Calculated properties

compound, space group, system, functional, E_f [eV]
ordered Mg0.25Cd0.375Zn0.375S, Pm, "neutral cadmium vacancy (V_Cd) (site 2 of 3), 32-atom cell, from the pure elements", PBEsol, 4.02